DFT results

Crystal	Space group	Case	Theory	Result
PtAuAg2	R-3m	periodic 1/1 multilayer	vdW-DF3-opt1	DOS within ~0.4 eV of EF 0.336 states/eV per atom
MnAg4ZnAl2	P4/mmm	-	r2SCAN meta-GGA	DOS within ~0.4 eV of EF 0.307 states/eV per atom; degree of spin polarisation around EF -20.50 %; largest atomic spin magnetic moment 3.865 Bohr magnetons
A15 Nb3Ge	-	-	LAK	DOS within ~0.4 eV of EF 1.027 states/eV per atom
Co2Cu3Pd3	Pmmm	1 + 1 superlattice	r2SCAN meta-GGA	DOS within ~0.4 eV of EF 0.681 states/eV per atom; degree of spin polarisation around EF -59.77 %; largest atomic spin magnetic moment 2.232 Bohr magnetons